Simulation summary

Li$_{2}$TaO$_{3}$ [Cmcm, no. 63] by r2SCAN meta-GGA -> cell volume per atom 9.2 Å³ per atom